With r2SCAN-L, we obtain for a neutral germanium antisite on the platinum site (Ge_Pt) in Ca2Pt2Ge [Fdd2, no. 43] (30-atom supercell) an average DOS within approximately ±0.4 eV of the Fermi level of 0.381 states/eV per atom.
Calculations on a neutral aluminum antisite on the calcium site (Al_Ca) in CaAuAl [Pnma, no. 62] (24-atom supercell) with optB88-vdW yield an average DOS within approximately ±0.4 eV of the Fermi level of 0.440 states/eV per atom.
Calculations on a neutral indium monovacancy (V_In) in Zr2PtPdCu2In2 [P-4m2, no. 115] (32-atom supercell) with HISS yield an average DOS within approximately ±0.4 eV of the Fermi level of 0.408 states/eV per atom.
With r2SCAN+SOC, we obtain for Zn substituting for In (site 5 of 5) in In5AlN4P2 [P3m1] (5% Zn) an average DOS within approximately ±0.4 eV of the Fermi level of 0.086 states/eV per atom.
With rMS-RPBEl, we obtain for Nb6Ta5Ti [Immm, no. 71] an average DOS within approximately ±0.4 eV of the Fermi level of 1.460 states/eV per atom.
With r2SCAN+SOC, we obtain for Pb substituting for Sb in CaPt7Sb2P2 [I4/mmm] (1 in 4) an average DOS within approximately ±0.4 eV of the Fermi level of 0.355 states/eV per atom.
Calculations on Ta3In [Pm-3n, no. 223] with PBEsol yield an average DOS within approximately ±0.4 eV of the Fermi level of 1.222 states/eV per atom.
With HSE06+D3(BJ), we obtain for a neutral selenium antisite on the sulfur site (Se_S) (site 2 of 4) in Hf3TaS4Se4 [Cm, no. 8] (24-atom supercell) an average DOS within approximately ±0.4 eV of the Fermi level of 0.209 states/eV per atom.